DFT results

WC-type ZrTe by GAM → density of states within about 0.2 eV of the Fermi level 0.148 states/eV per atom
IrPtAl2 [Cmme] by HSE12+SOC → density of states within about 0.2 eV of the Fermi level 0.320 states/eV per atom